r2SCAN meta-GGA predicts that D03 FeCo3 has a chroma (C*ab) of 6.